[r²SCAN] MoGaAl4 (Cmc21): ε2 at 0.5 eV excluding the intraband (Drude) term = 48, ε2 at 0.75 eV excluding the intraband (Drude) term = 35, ε2 at 1 eV excluding the intraband (Drude) term = 30, ε2 at 1.25 eV excluding the intraband (Drude) term = 30, ε2 at 1.5 eV excluding the intraband (Drude) term = 34, ε2 at 2 eV excluding the intraband (Drude) term = 26
[r²SCAN+rVV10] orthorhombic Cu₂GeSeTe₂ (Cmc2₁): ε2 at 0.5 eV excluding the intraband (Drude) term = 5.7, ε2 at 0.75 eV excluding the intraband (Drude) term = 12, ε2 at 1 eV excluding the intraband (Drude) term = 13, ε2 at 1.25 eV excluding the intraband (Drude) term = 7.4, ε2 at 1.5 eV excluding the intraband (Drude) term = 9.6, ε2 at 2 eV excluding the intraband (Drude) term = 9.3
[r²SCAN] orthorhombic Al₆Cu₆Sc (Immm): ε2 at 0.5 eV excluding the intraband (Drude) term = 66, ε2 at 0.75 eV excluding the intraband (Drude) term = 43, ε2 at 1 eV excluding the intraband (Drude) term = 29, ε2 at 1.25 eV excluding the intraband (Drude) term = 30, ε2 at 1.5 eV excluding the intraband (Drude) term = 26, ε2 at 2 eV excluding the intraband (Drude) term = 20
[r²SCAN] hexagonal Ni₆PtV (P6̄m2): ε2 at 3 eV excluding the intraband (Drude) term = 16, ε2 at 5 eV excluding the intraband (Drude) term = 6.4
[r²SCAN] orthorhombic CuLa₂PtSi₄ (Amm2): ε2 at 3 eV excluding the intraband (Drude) term = 12, ε2 at 5 eV excluding the intraband (Drude) term = 7.8
[r²SCAN] cubic CoInSn (F4̄3m): ε2 at 3 eV excluding the intraband (Drude) term = 12, ε2 at 5 eV excluding the intraband (Drude) term = 11
[r²SCAN] rhombohedral B₂Ca₃IrNi₆ (R3̄m): ε2 at 3 eV excluding the intraband (Drude) term = 9.5, ε2 at 5 eV excluding the intraband (Drude) term = 8.1
[r²SCAN] monoclinic Ca₃S₈Y₄ (C2/m): ε2 at 3 eV excluding the intraband (Drude) term = 0.18, ε2 at 5 eV excluding the intraband (Drude) term = 3.9
[r²SCAN] hexagonal IrPd₂Sc₃Sn₃ (P6̄2m): ε2 at 3 eV excluding the intraband (Drude) term = 16, ε2 at 5 eV excluding the intraband (Drude) term = 9.1
[r²SCAN] tetragonal FeNdSi (P4/nmm): ε2 at 0.5 eV excluding the intraband (Drude) term = 73, ε2 at 0.75 eV excluding the intraband (Drude) term = 37, ε2 at 1 eV excluding the intraband (Drude) term = 26, ε2 at 1.25 eV excluding the intraband (Drude) term = 22, ε2 at 1.5 eV excluding the intraband (Drude) term = 19, ε2 at 2 eV excluding the intraband (Drude) term = 14
[r²SCAN] CrB-type GeY (Cmcm): ε2 at 3 eV excluding the intraband (Drude) term = 15, ε2 at 5 eV excluding the intraband (Drude) term = 9.8
[r²SCAN] monoclinic Nb₆O (C2/m): ε2 at 3 eV excluding the intraband (Drude) term = 20, ε2 at 5 eV excluding the intraband (Drude) term = 13